Calculated properties

When gaseous SiEt3 (name: triethylsilicon) is calculated with binary-encounter-Bethe (BEB) theory on G0W0 levels//ωB97X-D3(BJ) (remark: not checked against measurements), the σ_ion (total, electron impact, 8 eV) is 0.114 Å², the σ_ion (total, electron impact, 10 eV) is 0.491 Å², the σ_ion (total, electron impact, 12 eV) is 1.27 Å², the σ_ion (total, electron impact, 15 eV) is 3.59 Å², the σ_ion (total, electron impact, 20 eV) is 8.85 Å² and the σ_ion (total, electron impact, 30 eV) is 16.2 Å². When the reaction CH3CH2OH* → CH2CH2OH* + H* on Ru(0001) precovered with 2.9 CH2CHCH2 per nm² (1.02 nm² cell) is calculated with RPBE//rev-vdW-DF2 (remark: it binds differently on the clean surface), the TS energy shift, covered minus clean surface, gas-referenced is 0.82 eV. We ran harmonic transition-state theory on RPBE//rev-vdW-DF2 on the decomposition of MoO₂Br₂* to MoOBr₂* + O* over silicon-terminated tetragonal MoSi₂(112) with preadsorbed hydrogen (7.3 atoms/nm²) (1.24 nm² cell) (remark: the surface itself rearranges; the layer rearranges into a higher form than its reference, and a lower one may exist; may be too fast, as any rise to the separated fragments isn't counted) and found that its 200 °C forward rate constant, log10(k/s⁻¹) is 6.7, its 300 °C forward rate constant, log10(k/s⁻¹) is 7.8, its 400 °C forward rate constant, log10(k/s⁻¹) is 8.6 and its log10 of the reactive uptake coefficient at 300 °C, excluding site blocking by the layer is -4.2. We ran DFT (r2SCAN) on an O vacancy with added 2 H near the interface of HfO2 on Si(001) (2.7 Å into the amorphous HfO2 from interface 1, the upper (001) face of Si against HfO2) (remark: one site in one model; a nearby site is lower; a lower state of another sort isn't counted; a lower structure may be missing; not checked against measurements) and found that its binding energy (positive if bound) relative to 2 separate atoms of interstitial H 6.9 Å into the amorphous HfO2 (Fermi level at the VBM of Si) is -0.46 eV, its binding energy (positive if bound) relative to 2 separate atoms of interstitial H 6.9 Å into the amorphous HfO2 (Fermi level at mid-gap of Si) is 0.30 eV and its binding energy (positive if bound) relative to 2 separate atoms of interstitial H 6.9 Å into the amorphous HfO2 (Fermi level at the CBM of Si) is 1.32 eV. We ran rev-vdW-DF2 on cyclo-CH(CH₂CH₃)CH₂CH₂CH₂CH₂_ads at the Al/Ru-terminated RuAl(110) surface and found that its vibrational zero-point energy change accompanying adsorption is -0.09 eV, its net Bader charge of the adsorbate is -0.01 e, its work function shift on adsorption at 1 adsorbate per 1.01 nm² is -0.79 eV and its highest harmonic vibrational frequency of the adsorbate is 3025 cm-1. When the Fᵢ–Li_Zn center in indium gallium zinc oxide (InGaZnO₄) [P2/m, #10] (Ga and Zn ordered in rows, charge +1, spin 3/2, about C1 symmetry, nucleus: In with 6 O at 2.15 to 2.25 Å, 5.08 Å from the atom with the most spin) is calculated with PBEsol on HSE06 geometries (remark: the isotropic part lacks core polarization), the isotropic part of the ¹¹⁵In hyperfine interaction is -6.04 MHz and the ¹¹⁵In dipolar hyperfine coupling T (A∥ = A_iso + 2T) is 0.14 MHz. We ran r²SCAN+rVV10 on the etch step CH3Cl(g) → CH3 (on 1 O) + Cl (on 1 Al) (CH3Cl breaking its C-Cl bond) on pristine (1-102) facet of α-Al₂O₃ (1.22 nm² cell) and found that its scissile Cl–C bond length in the transition structure is 2.36 Å and its lower limit of the transition-state imaginary vibrational frequency is 504 cm-1. When cation-codoped polar orthorhombic HfO₂ containing Al (6.25% of cation sites) and Mo (3.12% of cation sites) (stress-free, one quasi-random Hf29Al2MoO64 cell) is calculated with DFT-PBEsol, the mean static relative permittivity at constant strain is 24.2, the low-frequency dielectric constant along [100], the long axis, at constant strain is 20.0, the static dielectric constant along b at fixed strain is 26.8 and the static relative permittivity εr along the polar c-axis at constant strain is 25.9.